Calculated properties

- 3C-carborundum, Si-site Sb, q = +1, no scattering by free electrons or holes: r2SCAN + T-matrix and Boltzmann transport (remark: this method missed its lab check on dopants that give free carriers; the defect's scattering is probably a little low; may not be converged in the phonon mesh) defect density required to reduce the lattice thermal conductivity by 10% at 300 K 1.9e+18 cm⁻³, defect density required to reduce the lattice thermal conductivity by 50% at 300 K 5.7e+19 cm⁻³